{"compound": "Pb₅Ge₂Sn₃", "space_group": "Imm2", "system": "+1% biaxial strain in the (010) plane", "method": "MS1", "density of electronic states g(E) within roughly 0.2 eV on either side of the Fermi level [states/eV per atom]": 0.218}
{"compound": "Cs2LiVI6", "space_group": "P-3m1", "system": "+3% uniaxial strain along [0001], other dimensions held", "method": "DFT-PBEsol", "density of electronic states g(E) within roughly 0.2 eV on either side of the Fermi level [states/eV per atom]": 0.679, "DOS spin polarization near EF [%]": 100, "largest local magnetic moment (spin contribution) [μB]": 1.871, "strain energy Es [meV/atom]": 2.311, "uniaxial stress (tension positive) [GPa]": 0.605}
{"compound": "Ti₂W₅ intermetallic", "space_group": "C2/m", "method": "r²SCAN-L", "density of electronic states g(E) within roughly 0.2 eV on either side of the Fermi level [states/eV per atom]": 0.812}
{"compound": "simple hexagonal silicon", "space_group": "P6/mmm", "method": "SOGGA", "density of electronic states g(E) within roughly 0.2 eV on either side of the Fermi level [states/eV per atom]": 0.372, "mean Fermi speed [10⁵ m/s]": 14.38}
{"compound": "MnCuZn₆ intermetallic", "space_group": "P4/mmm", "method": "PBEsol+SOC", "density of electronic states g(E) within roughly 0.2 eV on either side of the Fermi level [states/eV per atom]": 0.347, "largest local magnetic moment (spin contribution) [μB]": 2.960, "maximum absolute site-resolved orbital moment m_orb [μB]": 0.013}
{"compound": "Li3PdGa2Al3", "space_group": "P-62m", "method": "DFT-r2SCAN", "remark": "doubtful", "density of electronic states g(E) within roughly 0.2 eV on either side of the Fermi level [states/eV per atom]": 0.271}
{"compound": "Ta4Mo3W", "space_group": "P4/mmm", "system": "on the lattice of Ta4Nb3W", "method": "DFT-PBEsol", "density of electronic states g(E) within roughly 0.2 eV on either side of the Fermi level [states/eV per atom]": 0.754}
{"compound": "Pd₃RuTe₆ (palladium ruthenium telluride)", "space_group": "Cm", "method": "DFT-PBEsol", "density of electronic states g(E) within roughly 0.2 eV on either side of the Fermi level [states/eV per atom]": 0.554}
{"compound": "Zr2Ti2Hg", "space_group": "Cmmm", "method": "DFT-PBEsol", "density of electronic states g(E) within roughly 0.2 eV on either side of the Fermi level [states/eV per atom]": 1.138, "G_Hill [GPa]": 35.56, "isotropic Young's modulus in the Voigt–Reuss–Hill (VRH) scheme [GPa]": 96.09, "Poisson's ratio (Voigt–Reuss–Hill average)": 0.351, "polycrystalline longitudinal sound velocity [km s⁻¹]": 4.353, "shear sound speed (polycrystalline) [km s⁻¹]": 2.085}
{"compound": "TaWMoS₆ (tantalum tungsten molybdenum sulfide)", "space_group": "Cm", "method": "DFT (LDA)", "density of electronic states g(E) within roughly 0.2 eV on either side of the Fermi level [states/eV per atom]": 0.309}
{"compound": "Mg₃Y₂Co₂ intermetallic", "space_group": "Cmmm", "system": "+3.6% shear strain between [100] and [010]", "method": "r²SCAN+rVV10", "density of electronic states g(E) within roughly 0.2 eV on either side of the Fermi level [states/eV per atom]": 0.663}
{"compound": "AgCu₂Sb₄ (silver copper antimonide)", "space_group": "R-3m", "method": "DFT-HSE06", "remark": "doubtful: it relaxed to a cell whose proportions differ from the given one's by over 8%", "density of electronic states g(E) within roughly 0.2 eV on either side of the Fermi level [states/eV per atom]": 0.408}